DFT results

[r²SCAN] MnRhIrAl (F-43m): avg. Bader vol. (Mn) = 9.5 Å³, avg. Bader vol. (Rh) = 18.1 Å³, avg. Bader vol. (Ir) = 22.1 Å³, avg. Bader vol. (Al) = 5.0 Å³
[r²SCAN] LiY2Ir (Fm-3m): density of electronic states at ε_F = 0.51 per eV per atom
[r²SCAN] Ti2Mn2Rh2GaAl (P-4m2): G-modulus = 56.3 GPa, Young's modulus E = 150 GPa, Poisson's ratio = 0.33, density ρ = 7.37 g/cm³, bulk modulus B = 150 GPa, A^U = 4.8
[r2SCAN+rVV10] MgTe (P4/nmm): m_h (∥ ab) = 0.89 m₀, hole effective mass along the c axis = 0.41 m₀
[HSE06] ordered Sc3Te0.5Se1.5 (P2_1/m): calculated E_gap = 0.00 eV
[r2SCAN+rVV10] KTl2Cl4 (C2/m): splitting of the top two valence bands = 0.22 eV
[r²SCAN] MgHf2C (R-3m): interband part of Im ε(ω) at a photon energy of 3 eV = 9.3, interband part of Im ε(ω) at a photon energy of 5 eV = 5.5
[r²SCAN] Cs2AsOF5 (I4mm): G-modulus = 6.4 GPa, Young's modulus E = 17.3 GPa, Poisson's ratio = 0.34, density ρ = 4.08 g/cm³, bulk modulus B = 18.2 GPa, A^U = 0.03
[r²SCAN] Ca2PdPt4Si3 (P-4m2): bare conduction-electron plasma energy E_p = 4.18 eV, minimum principal-axis bare plasma energy ħω_p,min = 3.42 eV, lowest plasmon energy = 15.23 eV, negative of the ratio of the real to the imaginary part of the permittivity at 633 nm = 0.35, fraction of incident sunlight absorbed by an opaque specimen = 39 %, visible light transmission (VLT) through a 10 nm film = 32 %
[r²SCAN] Rb4Na2BiSb (P-6m2): band gap E_g neglecting spin-orbit coupling (r2SCAN) = 0.51 eV
[r2SCAN+rVV10] Cs2CeCl6 (P-3m1): ∂E_g/∂p = 11.6 meV/GPa, calculated bandgap volume deformation potential α_V = -0.21 eV, calculated direct-gap volume deformation potential a_V = -0.22 eV, bulk modulus B = 17.8 GPa
[r²SCAN] Ni3Pt2Sn4 (P3m1): ΔH_f = -0.35 eV/atom